DFT results

r²SCAN+rVV10 predicts that LiBeSnF7 (No. 14) has a minimum optical phonon frequency at q = 0 of 26 1/cm and a maximum phonon frequency ω_max at Γ (with NAC) of 1030 1/cm.